When Eu2PI (space group R-3m, #166) is calculated with r2SCAN+rVV10, the avg. Bader vol. (Eu) is 21.6 Å3, the avg. Bader vol. (P) is 36.0 Å3 and the avg. Bader vol. (I) is 44.7 Å3.
We ran r2SCAN+rVV10 on Ba8PN2 (space group C2/m) and found that its single-crystal elastic constant C46 is 1.1 GPa.
When Pd3Sb2S2 (space group I213, #199) is calculated with r²SCAN, the ħω_p is 3.30 eV, the Fermi-surface rms average of vF is 5.97 ×10⁵ m/s and the interconnect figure of merit ρλ is 29.1 ×10⁻¹⁶ Ω m².
When Co5Sn7 (space group I4mm, #107) is calculated with r²SCAN, the electronic density of states at the Fermi level N(EF) is 0.41 per eV per atom.